{"compound": "the Σ73 (11 -3 4)[11-2] symmetric tilt grain boundary in bcc Ta", "method": "PBEsol + Landauer transport", "remark": "the same calculation in r2SCAN missed its lab check; may include another fault beside the boundary; a lower structure may exist; may depend on the cell's size", "specific resistance [fΩ m²]": 0.887, "mean electron reflection probability [%]": 61.4, "Landauer conductance per area [×10¹⁵ S/m²]": 0.6920}